DFT-r2SCAN gives Be replacing Cu (Be_Cu) in stannite CdCu₂SiTe₄ (1 in 8) a theoretical largest Eg near the Fermi energy of 0.695 eV and a theoretical energy separation between the highest filled and lowest empty states of 0.000 eV.
HISS predicts that a neutral O monovacancy (v_O) (site 1 of 3) in V₃O₇ (trivanadium heptaoxide) in Pmmn (40-atom cell) (remark: doubtful) has a theoretical largest Eg near the Fermi energy of 1.213 eV.
v2-sregTM predicts that BeRbCl₃ in C2/m has a theoretical largest Eg near the Fermi energy of 5.649 eV and a theoretical energy separation between the highest filled and lowest empty states of 5.649 eV.
r²SCAN+rVV10 gives Cd replacing Sc (Cd_Sc) (site 2 of 4) in Sc₄Sr₃O₉ in R3 (1 in 8) a theoretical largest Eg near the Fermi energy of 3.589 eV and a theoretical energy separation between the highest filled and lowest empty states of 0.000 eV.